orthorhombic CuSiO2F2 in Cmcm, No. 63 by DFT-r2SCAN → calculated least direct gap 1.99 eV
hexagonal Cs2KCd3P3 in P6_3/mcm, No. 193 by DFT-HSE06 → calculated least direct gap 0.96 eV
rhombohedral LaMg3Sb3 in R3m, No. 160 by DFT-HSE06 → calculated least direct gap 1.35 eV
Tl2NiF4 in I4/mmm by r²SCAN+U → calculated least direct gap 3.82 eV
Sr2Lu2Hg3O8 in R-3m by DFT-HSE06 → calculated least direct gap 3.88 eV
LuAgSe2 in P-3m1 by DFT-HSE06 → calculated least direct gap 2.52 eV
trigonal NiCo2O6 in P-31m, No. 162 by DFT-r2SCAN → calculated least direct gap 0.69 eV
LiHCl2 in P63/mmc by DFT-HSE06 → calculated least direct gap 6.97 eV
monoclinic PbLuO2Cl in P2_1/m, No. 11 by DFT-HSE06 → calculated least direct gap 4.32 eV, calculated band gap with spin-orbit coupling 4.11 eV, density 7.64 g/cm³, energy above competing phases 73 meV/atom
tetragonal LiAlC in P4/nmm, No. 129 by DFT-HSE06 → calculated least direct gap 3.75 eV
monoclinic Co2MnFe2TiO8 in C2/m, No. 12 by r²SCAN+U → calculated least direct gap 0.58 eV
LiZrRhSn in F-43m by DFT-HSE06 → calculated least direct gap 2.33 eV